| crystal | case | method | remark | thermochemical threshold energy at 0 K [eV] |
|---|---|---|---|---|
| the gas-phase dissociative electron attachment e⁻ + GeMeEt → GeMe⁻ + C2H5 | - | r2SCAN-D4//ωB97X-D3(BJ) | not checked against measurements | 1.37 |
| gas-phase ion-pair dissociation e⁻ + RuO2 → RuO⁺ + O⁻ + e⁻ | - | r2SCAN-D4//ωB97X-D3(BJ) | not checked against measurements; a ground state's spin is unsure | 12.81 |
| the gas-phase ion-pair formation e⁻ + CHF=CH → C2H2⁺ + F⁻ + e⁻ | parent molecule: 2-fluorovinyl radical | ωB97M-V//ωB97X-D3(BJ) | not checked against measurements | 9.80 |
| gas-phase dissociative ionization e⁻ + SiH3(OiPr) → SiH2(OiPr) + H⁺ + 2 e⁻ | - | r2SCAN-D4//ωB97X-D3(BJ) | not checked against measurements | 17.31 |
| the gas-phase ion-pair formation e⁻ + Fe(C4H6)(CO) → Fe(C4H6)⁻ + CO⁺ + e⁻ | ligand: butadiene | r2SCAN-D4//ωB97X-D3(BJ) | not checked against measurements; a ground state's spin is unsure | 15.49 |
| dissociative electron ionisation of an isolated GeH2FCl molecule into GeH2F⁺, atomic chlorine and 2 outgoing electrons | - | CCSD(T)//ωB97X-D3(BJ) | not checked against measurements | 12.44 |
| the gas-phase ion-pair formation e⁻ + InCl2(NC4H8) → InCl2⁻ + NC4H8⁺ (rearranged) + e⁻ | ligand: pyrrolidino | B2GP-PLYP-D3(BJ)//ωB97X-D3(BJ) | not checked against measurements | 4.22 |
| dissociative (e,2e) reaction of gas-phase NbBr3 leading to neutral NbBr2 and the Br⁺ ion | - | ωB97M-V//ωB97X-D3(BJ) | not checked against measurements | 15.30 |
| dissociative attachment process e + CuCl(NH2) → Cl + Cu(NH2)⁻ in the gas phase | - | CCSD(T)//ωB97X-D3(BJ) | not checked against measurements | 2.70 |
| gas-phase dissociative ionization e⁻ + BH(OMe) → B(OMe)⁺ + H + 2 e⁻ | - | CCSD(T)//ωB97X-D3(BJ) | not checked against measurements | 11.32 |
| gas-phase dissociative electron attachment e⁻ + PdCp(OH) → Pd(OH) + Cp⁻ | - | B2GP-PLYP-D3(BJ)//ωB97X-D3(BJ) | not checked against measurements; a ground state's spin is unsure | 0.55 |
| the gas-phase ion-pair formation e⁻ + BCl2(OiPr) → BCl(OiPr)⁺ + Cl⁻ + e⁻ | - | PBE0-D3(BJ)//ωB97X-D3(BJ) | not checked against measurements | 7.91 |